{"compound": "KAlS2", "space_group": "C2", "method": "DFT (r2SCAN)", "average high-frequency dielectric constant": 2.937, "long-wavelength refractive index n_∞ averaged over polarisation directions": 1.714}